First-principles data

WC gives the (10-10) surface plane of Y<sub>3</sub>As<sub>2</sub>Bi (P-3m1) (3.6 Å thin film) (remark: doubtful: it includes the strain energy of another functional's geometry) a surface energy of 1.46 J/m².
HSE06 predicts that the (11-20) surface of Ba2SnTe3 (P-3m1) (4.8 Å film) has a mean distance to the nearest neighbour of 3.115 Å, a distance between the film's outermost nuclei of 2.317 Å and a shortest distance between two atoms of 2.890 Å.